Crystal; Symmetry; Theory; Shortest distance from Ta to its first shell of neighbours [Å]; Longest distance from Ta to its first shell of neighbours [Å]
Sr2TaNbF14; Pm; r2SCAN; 1.915; 2.011
strontium metatantalate; C2/m; r2SCAN; 1.818; 2.222
Ta5Cr; C2/m; r2SCAN; 2.689; 3.436